First-principles data

When ordered Rb0.4Li0.6I [No. 12] is calculated with r²SCAN+rVV10, the density ρ is 3.87 g/cc, the energy relative to the most stable decomposition products is 1 meV/atom and the cohesive energy of the solid is 2.89 eV atom⁻¹.